W3CrSi8 (P4/mmm)
functional: DFT-r2SCAN
density: 8.79 g/cm^3
signed distance to the hull of all other phases (positive above): 21 meV atom⁻¹
atomisation energy per atom: 5.67 eV/atom
Fermi-level density of states: 0.07 per eV per atom